With r2SCAN meta-GGA, we obtain for HfZrCTe (P3̄m1) an ωp of 3.36 eV, a root mean square (RMS) electron velocity on the Fermi surface of 6.40 ×10⁵ m/s, a resistivity–mean free path product (ρλ) of 28.7 ×10⁻¹⁶ Ω m², a smallest principal plasma frequency of 2.95 eV, a maximum plasma frequency of 3.55 eV and a figure of merit ρλ along the optimal transport axis of 25.1 ×10⁻¹⁶ Ω m².

With r2SCAN meta-GGA, we obtain for Ti₃TaSn₂ (Cmmm) an ωp of 2.87 eV, a root mean square (RMS) electron velocity on the Fermi surface of 3.11 ×10⁵ m/s, a resistivity–mean free path product (ρλ) of 19.4 ×10⁻¹⁶ Ω m², a smallest principal plasma frequency of 2.64 eV, a maximum plasma frequency of 3.12 eV and a figure of merit ρλ along the optimal transport axis of 17.1 ×10⁻¹⁶ Ω m².

Calculations on Ca₂Pd₃InGa₄ (P4̄m2) with r2SCAN meta-GGA yield an ωp of 5.21 eV, a root mean square (RMS) electron velocity on the Fermi surface of 6.70 ×10⁵ m/s, a resistivity–mean free path product (ρλ) of 12.4 ×10⁻¹⁶ Ω m², a smallest principal plasma frequency of 3.39 eV, a maximum plasma frequency of 5.92 eV and a figure of merit ρλ along the optimal transport axis of 9.66 ×10⁻¹⁶ Ω m².

Calculations on ordered YGa₁.₅Al₁.₅ (Pmmm) with r2SCAN meta-GGA yield an ωp of 6.08 eV, a root mean square (RMS) electron velocity on the Fermi surface of 8.66 ×10⁵ m/s, a resistivity–mean free path product (ρλ) of 12.7 ×10⁻¹⁶ Ω m², a smallest principal plasma frequency of 5.97 eV, a maximum plasma frequency of 6.21 eV and a figure of merit ρλ along the optimal transport axis of 11.8 ×10⁻¹⁶ Ω m².

With r²SCAN+rVV10, we obtain for Ba₄SnTeBr₂ (P2/m) an ωp of 0.62 eV, a root mean square (RMS) electron velocity on the Fermi surface of 2.00 ×10⁵ m/s, a resistivity–mean free path product (ρλ) of 279 ×10⁻¹⁶ Ω m², a smallest principal plasma frequency of 0.50 eV, a maximum plasma frequency of 0.79 eV and a figure of merit ρλ along the optimal transport axis of 168 ×10⁻¹⁶ Ω m².

Calculations on Tl₂Mn₂CrS₆ (C2/m) with r2SCAN meta-GGA yield an ωp of 1.94 eV, a root mean square (RMS) electron velocity on the Fermi surface of 2.85 ×10⁵ m/s, a resistivity–mean free path product (ρλ) of 41.6 ×10⁻¹⁶ Ω m², a smallest principal plasma frequency of 1.25 eV, a maximum plasma frequency of 2.81 eV and a figure of merit ρλ along the optimal transport axis of 22.7 ×10⁻¹⁶ Ω m².

Calculations on Ca3Rh2Ga3 (Pnma) with r2SCAN meta-GGA yield an ωp of 1.87 eV, a root mean square (RMS) electron velocity on the Fermi surface of 2.43 ×10⁵ m/s, a resistivity–mean free path product (ρλ) of 36.8 ×10⁻¹⁶ Ω m², a smallest principal plasma frequency of 1.40 eV, a maximum plasma frequency of 2.33 eV and a figure of merit ρλ along the optimal transport axis of 24.7 ×10⁻¹⁶ Ω m².

With r²SCAN+U, we obtain for Sr₂NiNbO₆ (I4/m) an ωp of 1.70 eV, a root mean square (RMS) electron velocity on the Fermi surface of 3.80 ×10⁵ m/s, a resistivity–mean free path product (ρλ) of 69.8 ×10⁻¹⁶ Ω m², a smallest principal plasma frequency of 1.56 eV, a maximum plasma frequency of 1.76 eV and a figure of merit ρλ along the optimal transport axis of 64.8 ×10⁻¹⁶ Ω m².

With r2SCAN meta-GGA, we obtain for NiPd₆Cu₂ (Fmmm) an ωp of 5.85 eV, a root mean square (RMS) electron velocity on the Fermi surface of 5.65 ×10⁵ m/s, a resistivity–mean free path product (ρλ) of 9.67 ×10⁻¹⁶ Ω m², a smallest principal plasma frequency of 5.39 eV, a maximum plasma frequency of 6.15 eV and a figure of merit ρλ along the optimal transport axis of 8.73 ×10⁻¹⁶ Ω m².

With r²SCAN+rVV10, we obtain for Cu₃P₂S₈ (P3̄m1) an ωp of 0.17 eV, a root mean square (RMS) electron velocity on the Fermi surface of 1.03 ×10⁵ m/s, a smallest principal plasma frequency of 0.16 eV, a maximum plasma frequency of 0.18 eV and a spin polarization of the current of 1 %.

With r2SCAN meta-GGA, we obtain for BaCoIrAs₂ (I4̄m2) an ωp of 3.32 eV, a root mean square (RMS) electron velocity on the Fermi surface of 3.98 ×10⁵ m/s, a resistivity–mean free path product (ρλ) of 20.0 ×10⁻¹⁶ Ω m², a smallest principal plasma frequency of 2.50 eV, a maximum plasma frequency of 3.66 eV and a figure of merit ρλ along the optimal transport axis of 16.5 ×10⁻¹⁶ Ω m².

Calculations on Nb₃Pd₂Cu (P4/mmm) with r2SCAN meta-GGA yield an ωp of 5.88 eV, a root mean square (RMS) electron velocity on the Fermi surface of 5.73 ×10⁵ m/s, a resistivity–mean free path product (ρλ) of 8.71 ×10⁻¹⁶ Ω m², a smallest principal plasma frequency of 4.95 eV, a maximum plasma frequency of 6.29 eV and a figure of merit ρλ along the optimal transport axis of 7.51 ×10⁻¹⁶ Ω m².

With r2SCAN meta-GGA, we obtain for MnZnSb (P21/m) an ωp of 2.28 eV, a root mean square (RMS) electron velocity on the Fermi surface of 3.02 ×10⁵ m/s, a resistivity–mean free path product (ρλ) of 32.9 ×10⁻¹⁶ Ω m², a smallest principal plasma frequency of 1.72 eV, a maximum plasma frequency of 2.90 eV and a figure of merit ρλ along the optimal transport axis of 19.3 ×10⁻¹⁶ Ω m².

Calculations on TaNiAs (Pnma) with r2SCAN meta-GGA yield an ωp of 2.24 eV, a root mean square (RMS) electron velocity on the Fermi surface of 4.97 ×10⁵ m/s, a resistivity–mean free path product (ρλ) of 49.5 ×10⁻¹⁶ Ω m², a smallest principal plasma frequency of 2.14 eV, a maximum plasma frequency of 2.38 eV and a figure of merit ρλ along the optimal transport axis of 45.5 ×10⁻¹⁶ Ω m².

With r²SCAN+rVV10, we obtain for Ba₂NiPd (R3m) an ωp of 2.17 eV, a root mean square (RMS) electron velocity on the Fermi surface of 3.23 ×10⁵ m/s, a resistivity–mean free path product (ρλ) of 41.6 ×10⁻¹⁶ Ω m², a smallest principal plasma frequency of 1.98 eV, a maximum plasma frequency of 2.49 eV and a figure of merit ρλ along the optimal transport axis of 37.8 ×10⁻¹⁶ Ω m².

Calculations on Ni₃PtSi₂ (P4mm) with r2SCAN meta-GGA yield an ωp of 3.55 eV, a root mean square (RMS) electron velocity on the Fermi surface of 5.94 ×10⁵ m/s, a resistivity–mean free path product (ρλ) of 25.2 ×10⁻¹⁶ Ω m², a smallest principal plasma frequency of 3.14 eV, a maximum plasma frequency of 3.74 eV and a figure of merit ρλ along the optimal transport axis of 22.6 ×10⁻¹⁶ Ω m².

Calculations on La₂YMgFe (P4/mmm) with r2SCAN meta-GGA yield an ωp of 3.75 eV, a root mean square (RMS) electron velocity on the Fermi surface of 3.73 ×10⁵ m/s, a resistivity–mean free path product (ρλ) of 14.5 ×10⁻¹⁶ Ω m², a smallest principal plasma frequency of 3.29 eV, a maximum plasma frequency of 3.96 eV and a figure of merit ρλ along the optimal transport axis of 13.3 ×10⁻¹⁶ Ω m².

Calculations on LaCu9Al4 (I4/mcm) with r2SCAN meta-GGA yield an ωp of 3.84 eV, a root mean square (RMS) electron velocity on the Fermi surface of 4.29 ×10⁵ m/s, a resistivity–mean free path product (ρλ) of 15.6 ×10⁻¹⁶ Ω m², a smallest principal plasma frequency of 3.48 eV, a maximum plasma frequency of 4.48 eV and a figure of merit ρλ along the optimal transport axis of 11.3 ×10⁻¹⁶ Ω m².

Calculations on Ti3Al5 (Cmmm) with r2SCAN meta-GGA yield an ωp of 3.81 eV, a root mean square (RMS) electron velocity on the Fermi surface of 4.04 ×10⁵ m/s, a resistivity–mean free path product (ρλ) of 15.1 ×10⁻¹⁶ Ω m², a smallest principal plasma frequency of 3.73 eV, a maximum plasma frequency of 3.94 eV and a figure of merit ρλ along the optimal transport axis of 14.3 ×10⁻¹⁶ Ω m².

Calculations on Ba4Bi3 (I-43d) with r²SCAN+rVV10 yield an ωp of 1.57 eV, a root mean square (RMS) electron velocity on the Fermi surface of 1.89 ×10⁵ m/s and a resistivity–mean free path product (ρλ) of 43.8 ×10⁻¹⁶ Ω m².

Calculations on ZrTi3N4 (Pm-3m) with r2SCAN meta-GGA yield an ωp of 7.47 eV, a root mean square (RMS) electron velocity on the Fermi surface of 7.19 ×10⁵ m/s and a resistivity–mean free path product (ρλ) of 6.46 ×10⁻¹⁶ Ω m².

With r2SCAN meta-GGA, we obtain for Mn₂Pt₉Zn (P4/mmm) an ωp of 4.92 eV, a root mean square (RMS) electron velocity on the Fermi surface of 4.21 ×10⁵ m/s, a resistivity–mean free path product (ρλ) of 9.54 ×10⁻¹⁶ Ω m², a smallest principal plasma frequency of 4.39 eV, a maximum plasma frequency of 5.16 eV and a figure of merit ρλ along the optimal transport axis of 8.80 ×10⁻¹⁶ Ω m².

Calculations on Zr₂FeCu (P4/mmm) with r2SCAN meta-GGA yield an ωp of 4.93 eV, a root mean square (RMS) electron velocity on the Fermi surface of 4.39 ×10⁵ m/s, a resistivity–mean free path product (ρλ) of 9.86 ×10⁻¹⁶ Ω m², a smallest principal plasma frequency of 4.76 eV, a maximum plasma frequency of 5.25 eV and a figure of merit ρλ along the optimal transport axis of 8.50 ×10⁻¹⁶ Ω m².

Calculations on LaBi₃ (I4/mmm) with r²SCAN+rVV10 yield an ωp of 6.33 eV, a root mean square (RMS) electron velocity on the Fermi surface of 8.54 ×10⁵ m/s, a resistivity–mean free path product (ρλ) of 11.5 ×10⁻¹⁶ Ω m², a smallest principal plasma frequency of 5.21 eV, a maximum plasma frequency of 6.82 eV and a figure of merit ρλ along the optimal transport axis of 10.5 ×10⁻¹⁶ Ω m².

With r2SCAN meta-GGA, we obtain for Ba₃Cu₄P₄ (P3̄m1) an ωp of 2.52 eV, a root mean square (RMS) electron velocity on the Fermi surface of 3.51 ×10⁵ m/s, a resistivity–mean free path product (ρλ) of 30.1 ×10⁻¹⁶ Ω m², a smallest principal plasma frequency of 0.22 eV, a maximum plasma frequency of 3.09 eV and a figure of merit ρλ along the optimal transport axis of 20.1 ×10⁻¹⁶ Ω m².

With r2SCAN meta-GGA, we obtain for Ba3Np2N6 (I4/mmm) an ωp of 1.50 eV, a root mean square (RMS) electron velocity on the Fermi surface of 1.96 ×10⁵ m/s, a resistivity–mean free path product (ρλ) of 45.8 ×10⁻¹⁶ Ω m², a smallest principal plasma frequency of 0.36 eV, a maximum plasma frequency of 1.82 eV and a figure of merit ρλ along the optimal transport axis of 31.3 ×10⁻¹⁶ Ω m².

With r2SCAN meta-GGA, we obtain for LaMoN₃ (P4mm) an ωp of 1.65 eV, a root mean square (RMS) electron velocity on the Fermi surface of 3.59 ×10⁵ m/s, a resistivity–mean free path product (ρλ) of 83.2 ×10⁻¹⁶ Ω m², a smallest principal plasma frequency of 0.26 eV, a maximum plasma frequency of 2.01 eV and a figure of merit ρλ along the optimal transport axis of 55.9 ×10⁻¹⁶ Ω m².

Calculations on CrPt₂Zn (I4/mmm) with r2SCAN meta-GGA yield an ωp of 3.58 eV, a root mean square (RMS) electron velocity on the Fermi surface of 3.58 ×10⁵ m/s, a resistivity–mean free path product (ρλ) of 18.2 ×10⁻¹⁶ Ω m², a smallest principal plasma frequency of 2.93 eV, a maximum plasma frequency of 3.86 eV and a figure of merit ρλ along the optimal transport axis of 16.1 ×10⁻¹⁶ Ω m².

Calculations on In₄As₃Te (I4̄2m) with r²SCAN+rVV10 yield an ωp of 3.53 eV, a root mean square (RMS) electron velocity on the Fermi surface of 7.01 ×10⁵ m/s, a resistivity–mean free path product (ρλ) of 28.8 ×10⁻¹⁶ Ω m², a smallest principal plasma frequency of 3.25 eV, a maximum plasma frequency of 3.67 eV and a figure of merit ρλ along the optimal transport axis of 27.7 ×10⁻¹⁶ Ω m².

With r2SCAN meta-GGA, we obtain for CeCoIn₅ (P4/mmm) an ωp of 2.98 eV, a root mean square (RMS) electron velocity on the Fermi surface of 4.07 ×10⁵ m/s, a resistivity–mean free path product (ρλ) of 24.6 ×10⁻¹⁶ Ω m², a smallest principal plasma frequency of 2.74 eV, a maximum plasma frequency of 3.09 eV and a figure of merit ρλ along the optimal transport axis of 23.6 ×10⁻¹⁶ Ω m².

Calculations on YNiZn2 (Cmcm) with r2SCAN meta-GGA yield an ωp of 5.46 eV, a root mean square (RMS) electron velocity on the Fermi surface of 5.82 ×10⁵ m/s, a resistivity–mean free path product (ρλ) of 9.91 ×10⁻¹⁶ Ω m², a smallest principal plasma frequency of 3.79 eV, a maximum plasma frequency of 6.42 eV and a figure of merit ρλ along the optimal transport axis of 7.17 ×10⁻¹⁶ Ω m².

With r2SCAN meta-GGA, we obtain for Sr₆Au₂O (P2₁/c) an ωp of 1.96 eV, a root mean square (RMS) electron velocity on the Fermi surface of 2.79 ×10⁵ m/s, a resistivity–mean free path product (ρλ) of 38.8 ×10⁻¹⁶ Ω m², a smallest principal plasma frequency of 1.74 eV, a maximum plasma frequency of 2.08 eV and a figure of merit ρλ along the optimal transport axis of 34.6 ×10⁻¹⁶ Ω m².